Calculations on Mn1 Ni4 Th1 (P6_3mc) with DFT-r2SCAN yield a largest site-resolved magnetic moment of 4.09 Bohr magnetons, a magnetization of 0.71 T, an absolute spin polarisation at the Fermi level of 38 % and a magnetic energy difference ΔE = E_other − EFM (lowest-energy other order) of 31 meV per magnetic atom.
Calculations on K1 Mn2 P2 (Pnma) with DFT-r2SCAN yield a largest site-resolved magnetic moment of 3.75 Bohr magnetons, a magnetization of 0.00 T, an absolute spin polarisation at the Fermi level of 0.0 % and a magnetic energy difference ΔE = E_other − EFM (lowest-energy other order) of -111 meV per magnetic atom.
With DFT-r2SCAN, we obtain for EuOF (R-3m) (remark: the magnetic order is undecided) a largest site-resolved magnetic moment of 5.96 Bohr magnetons, a magnetization of 0.00 T and a magnetic energy difference ΔE = E_other − EFM (lowest-energy other order) of -1 meV per magnetic atom.
With DFT-r2SCAN, we obtain for FeMo2O6 (P42/mnm) a largest site-resolved magnetic moment of 3.57 Bohr magnetons, a magnetization of 0.48 T, an absolute spin polarisation at the Fermi level of 92 % and a magnetic energy difference ΔE = E_other − EFM (lowest-energy other order) of 4 meV per magnetic atom.